DFT results

shorted FeCAP made of (001)-oriented Pca21 HfO2 and Mo(110) electrodes, 8 cation planes thick, bcc Mo strained to fit the film, abrupt single-domain model, polarization counted from cubic fluorite, with 1/2 O added for each outermost cation at its top interface, polarized away from the top interface, at the interface that the polarization points toward | r2SCAN+rVV10 (remark: not checked against measurements) | areal number density of film O to electrode Mo contacts: 8.9 per nm² | shortest O(film)–Mo(electrode) distance: 2.06 Å | mean interfacial bond length between film O and electrode Mo: 2.14 Å | areal number density of film Hf to electrode Mo contacts: 28.0 per nm² | shortest Hf(film)–Mo(electrode) distance: 2.81 Å | mean interfacial bond length between film Hf and electrode Mo: 3.22 Å
amorphous Ga2O3, O atom (bonded to 3 Ga at 1.79 to 1.99 Å) (the lower in coupling of 2 such), defect-free, quenched sample 6 | LAK on r2SCAN geometries (remark: such values missed their lab check; a learned potential made the glass) | oxygen-17 quadrupolar coupling C_Q: 4.50 MHz